Simulation summary

Q: What does PBEsol give for a (10-12) slab of Co (cobalt) [P6$_{3}$/mmc, #194] (unreconstructed, terrace ending in a close pair of planes, vicinal to (10-11), second lowest-energy edge termination in PBEsol, whose least coordinated atom is Co with 7 neighbours) (remark: not checked against measurements)?
A: The electron work function is 4.62 eV.
In the lab, Co (phase not stated) shows a work function of 5 eV (clean surface in vacuum).